Formula; Symmetry; System; Functional; Remark; Result
bond scission of adsorbed CH2CHC that gives CHCHC* and H* on rhodium (100); -; -; harmonic transition-state theory on rev-vdW-DF2; this method missed its lab check on barriers; "log10 of the forward rate constant in s⁻¹ (200 °C) 6.3; log10 of the forward rate constant in s⁻¹ (300 °C) 7.4; log10 of the forward rate constant in s⁻¹ (400 °C) 8.2; log10 of the backward rate constant in s⁻¹ (300 °C, per site at unit coverages) 7.5"
bare InP(110); -; recoil ejection of In from the surface, kick along the outward normal to the In atom, which has 3 In-P bonds to the surface and lies 0.64 Å below the highest atom, 1.47 nm² cell at 0 K, one trajectory after a recoil of 6.812 eV; r2SCAN molecular dynamics; -; "force pulling the In back (at 139.29 fs) 1.00 eV/Å; force pulling the In back (at 168.51 fs) 0.96 eV/Å; force pulling the In back (at 197.73 fs) 0.78 eV/Å; force pulling the In back (at 235.29 fs) 0.37 eV/Å"
2H-AlN; -; pair made of S on the N site and Ge on the Al site, charge -1, spin 1/2, about Cs symmetry, nucleus: S with 3 Al at 2.18 to 2.20 Å and 1 Ge at 2.52 Å, part of the defect, 2.52 Å from the atom with the most spin; PBEsol on HSE06 geometries; the isotropic part lacks core polarization; "isotropic ³³S hyperfine coupling a 75.3 MHz; axial ³³S hyperfine coupling b (A∥ = a + 2b) 5.90 MHz"
ScBr3* + H* → ScBr2* + HBr* on ScSi(010) (axes c < a < b) with mixed Sc/Si termination; -; -; harmonic transition-state theory on r2SCAN+rVV10//rev-vdW-DF2; "the same calculation in rev-vdW-DF2 missed its lab check on barriers; the path's real top is probably higher; probably too high; only an estimate, as no saddle converged"; "log10 of the forward rate constant in s⁻¹ (200 °C, per site at unit coverages) -20.4; log10 of the forward rate constant in s⁻¹ (300 °C, per site at unit coverages) -14.2; log10 of the forward rate constant in s⁻¹ (400 °C, per site at unit coverages) -9.9"
IrCl(CO)3 + (CH3)2NNH2 → Ir(CH3N(CH3)NH)(CO)3 + HCl (protonolysis, gas phase); -; -; collision-limit rate theory on r2SCAN-D4//ωB97X-D3(BJ); "the same calculation in ωB97M-V missed its lab check on rates; no saddle was found, and the real rate may be far lower"; "log10 of an upper bound on the rate constant in cm³ molecule⁻¹ s⁻¹ (100 °C, high-pressure limit) -19.7; log10 of an upper bound on the rate constant in cm³ molecule⁻¹ s⁻¹ (200 °C, high-pressure limit) -17.9; log10 of an upper bound on the rate constant in cm³ molecule⁻¹ s⁻¹ (300 °C, high-pressure limit) -16.7; log10 of an upper bound on the rate constant in cm³ molecule⁻¹ s⁻¹ (400 °C, high-pressure limit) -15.8"
Au/1T-PtSe2 monolayer (single adatom); -; -; transition-state theory on PBEsol with r2SCAN+rVV10's prefactor; the same calculation in r2SCAN+rVV10 missed its lab check on barriers; "rate per path of hopping in the easiest direction (25 °C) 1.1e+09 s⁻¹; rate per path of hopping in the easiest direction (100 °C) 4.5e+09 s⁻¹; rate per path of hopping in the easiest direction (250 °C) 2.2e+10 s⁻¹; rate per path of hopping in the easiest direction (400 °C) 5.2e+10 s⁻¹"
CoSi; P213, no. 198; He at a vacancy trap on the Si sublattice; r2SCAN; not checked against measurements; "log10 of the vacancies per host atom needed to trap half of the He (100 °C) -53.9; log10 of the vacancies per host atom needed to trap half of the He (400 °C) -29.8; log10 of the vacancies per host atom needed to trap half of the He (800 °C) -18.6"
Ge4SeS3; P-1; Ir on Ge's site, an ordered alloy, on the 2i site with 2 S + 1 Se neighbours at a mean 2.48 Å; DD-RSH-CAM; a charge may not be stable; "zero phonon line (hole capture at charge -1) 0.81 eV; relaxation energy (hole capture at charge -1) 0.31 eV; mean phonon energy (hole capture at charge -1) 20 meV; lower bound on the Huang Rhys factor (hole capture at charge -1) 15.5; classical barrier to nonradiative capture (hole capture at charge -1) 0.20 eV; emission peak if radiative (hole capture at charge -1) 0.50 eV"
a-SiO2 carrying 2.1 trimethylsilyloxy groups and 2.1 OH per square nanometre; -; "C atom (in C2HF3O2; bonded to 2 O and C, and to C of the surface) of reacted CF3COOH (turned into C3H4F3O2 (with CH3 from the slab, on Si)), surface coverage 0.69 nm⁻²"; PBEsol ΔSCF on r2SCAN+rVV10 geometries; "not checked against measurements; one small patch, and a learned potential made the glass; the surface is metastable, as it has a lower form; other products may be lower"; core-level C 1s binding-energy shift (relative to C bonded to 2 O and C in gaseous CF3COOH) -2.85 eV
wurtzite GaN; P63mc; Cd on Ga's site next to Ge on Ga's site, charge +1, spin 1/2, about C1 symmetry, nucleus: Ga with 4 N at 1.93 to 1.95 Å, 1.95 Å from the atom with the most spin, the higher in isotropic coupling's size of 2 such; DD-PBE0 on HSE06 geometries; -; "quadrupole coupling eQVzz/h of ⁶⁹Ga 13.0 MHz; net spin on the atom (in its Voronoi cell) -0.005 electrons"
missing oxygen atom with 2 added hydrogen atoms near the Ge(001)/Al2O3 interface; -; d = 0.4 Å from interface 1 (upper Ge(001)/a-Al2O3 interface) into amorphous Al2O3; HSE06; "one site in one model; one charge is only metastable; the passivant doesn't stay bonded at the defect; this method missed its lab check"; "transition level above valence band of Ge (0/-1) 2.17 eV; transition level above valence band of Ge (0/-2) 1.51 eV"
NbAs; I41md, no. 109; suspended (112)-oriented film, 0.68 nm in thickness,, [1-10] transport at 300 K, asymmetrically terminated film of 6 atomic planes, Nb-terminated top side decorated with ordered H adatoms at an areal density of 3.2 nm⁻², using atomic-sphere projection weights; r2SCAN; "magnetic here, unlike the bulk, perhaps spuriously; functionals differ widely on its moments; gapped, so only thermal carriers conduct and the value is very unsure"; share of the ballistic conductance (layer 6 from the top, As) 2.4 %
an In dangling bond (backed by two As and two O) near the interface of Al2O3 on In-terminated InAs(001); -; 1.0 Å into the InAs from interface 1, the upper cation-terminated (001) face of InAs against Al2O3, total charge 0, reaction: In-H → bare In + H in a nearby bond; RPBE + transition-state theory with a kT/h prefactor; "one path at one site in one model; the bonds that change differ from those named; HSE06 and r2SCAN have different tops; a lower spin state wasn't relaxed; not checked against measurements"; "log10 of the zero-point-corrected forward rate per second (at 125 °C) -1.9; log10 of the zero-point-corrected forward rate per second (at 400 °C) 4.4; log10 of the zero-point-corrected reverse rate per second (at 125 °C) -2.7; log10 of the zero-point-corrected reverse rate per second (at 400 °C) 3.9"
C on N's site with added H near the interface of Si3N4 on the polar faces of GaN; -; 3.9 Å inside GaN from interface 1, Si3N4/GaN on the (0001) Ga face; HSE06; "one site in one model; not checked against measurements"; "binding energy (positive if bound) relative to interstitial H 4.9 Å into the GaN (Fermi level at the VBM of GaN) -0.36 eV; binding energy (positive if bound) relative to interstitial H 4.9 Å into the GaN (Fermi level at mid-gap of GaN) 0.54 eV; binding energy (positive if bound) relative to interstitial H 4.9 Å into the GaN (Fermi level at the CBM of GaN) 0.54 eV"
reaction H2* → 2 H* on Ru(10-15) precovered with 2.4 PhEt per nm²; -; 1.69 nm² cell, PhEt: ethylbenzene; optB88-vdW//rev-vdW-DF2; "not checked against measurements; an adsorbed state may be short-lived; it may split as it lands"; reaction energy (each species adsorbed separately) -1.05 eV
hydroxylated α-Al2O3(0001) (15.3 bridging OH/nm²); -; "B atom (in BCl; bonded to Cl, and to 3 O of the surface) of the adsorbed product of the step O-H* + O-BCl2* → (O)2BCl* + HCl (earlier: BCl3 binds at O-H and loses Cl as HCl), surface coverage 0.73 nm⁻²"; r2SCAN ΔSCF on r2SCAN+rVV10 geometries; "not checked against measurements; the product may have lower forms"; "core-level B 1s binding-energy shift (relative to B bonded to 3 Cl in gaseous BCl3) -3.33 eV; initial-state part of the B 1s shift (relative to B bonded to 3 Cl in gaseous BCl3) -2.63 eV; final-state (screening) part of the B 1s shift (relative to B bonded to 3 Cl in gaseous BCl3) -0.70 eV"